We ran DFT (r2SCAN) on Al1 Cu2 Y1 (Fm-3m) and found that its N(EF) is 0.34 per eV per atom.